Calculated properties

Compound  Space group  System  experimental value  Method  Result
alpha-LiAlO2  -  +1% biaxial strain in the (0001) plane  -  DFT-PBE  frequency of the lowest Γ-point optical mode (negative values denote imaginary frequencies) 226.4 1/cm
ordered In0.5Ga0.5S0.5Se0.5  P-6m2  -1.5% biaxial strain in the (0001) plane  -  PBE+D3(BJ)  frequency of the lowest Γ-point optical mode (negative values denote imaginary frequencies) 18.83 1/cm
Cd2 Cu1 Ge1 O4  Cm  -  -  SevenNet-0 (machine-learned potential)  frequency of the lowest Γ-point optical mode (negative values denote imaginary frequencies) 29.00 1/cm
C5 Mo4 Ti4  Cm  -  -  PET-OMAD-S (machine-learned potential)  frequency of the lowest Γ-point optical mode (negative values denote imaginary frequencies) 170.9 1/cm
ordered Al0.75In0.25P  P-43m  -  -  GFN1-xTB (tight binding)  frequency of the lowest Γ-point optical mode (negative values denote imaginary frequencies) 78.35 1/cm
PbSnSeTe  R3m  at 1 GPa  -  PET-OMAD-S (machine-learned potential)  frequency of the lowest Γ-point optical mode (negative values denote imaginary frequencies) 49.92 1/cm
Br2 Cs1 I1 Pb1  P4/mmm  -  -  SevenNet-l3i5 (machine-learned potential)  frequency of the lowest Γ-point optical mode (negative values denote imaginary frequencies) 13.81 1/cm
anatase-type ZrO2  I41/amd  -  ZrO2 (baddeleyite, P21/c): size of the birefringence = 0.07 (greatest minus least index); ZrO2 (cubic, Fm-3m): refractive index = 2.15 (probably yttria-stabilised); ZrO2 (phase not stated): electronic permittivity = 4.8 (from refractive index squared)  DFT-PBEsol  frequency of the lowest Γ-point optical mode (negative values denote imaginary frequencies) 123.1 1/cm; mean high-frequency relative permittivity 4.476; direction-averaged n(0) 2.116; linear birefringence (e-ray index minus o-ray index) -0.048
Bi1 S4 Sb1 Tl2  C2/m  -  -  DFT-PBEsol  frequency of the lowest Γ-point optical mode (negative values denote imaginary frequencies) 39.16 1/cm
V1 W3  Cmmm  +1.6% biaxial strain in the (010) plane  -  PET-OMAD-S (machine-learned potential)  frequency of the lowest Γ-point optical mode (negative values denote imaginary frequencies) 87.19 1/cm
InGaS2  R3m  on the lattice of InGaSe2  -  SevenNet-l3i5+D3(BJ) (machine-learned potential)  frequency of the lowest Γ-point optical mode (negative values denote imaginary frequencies) 45.22 1/cm
MoSi2-type Hf2Cu  I4/mmm  -  -  DFT-PBEsol  frequency of the lowest Γ-point optical mode (negative values denote imaginary frequencies) 125.8 1/cm
Ge2 Ni1 Zn1  P-3m1  on the lattice of NiZnSn2  -  DFT-PBEsol  frequency of the lowest Γ-point optical mode (negative values denote imaginary frequencies) 46.69 1/cm
ordered In0.5Ga0.5Se  P-6m2  -  -  PBE+D3(BJ)  frequency of the lowest Γ-point optical mode (negative values denote imaginary frequencies) 11.37 1/cm
Mg1 Pb1 Se2  R3m  -  -  DFT-PBEsol  frequency of the lowest Γ-point optical mode (negative values denote imaginary frequencies) 19.98 1/cm
ordered AlSb0.5As0.5  P-4m2  -  -  PET-MAD-S 1.6 (machine-learned potential)  frequency of the lowest Γ-point optical mode (negative values denote imaginary frequencies) 83.62 1/cm